## TaTlRa2O6 (space group Fm-3m)
HSE results
volume per atom: 15.3 Å3/atom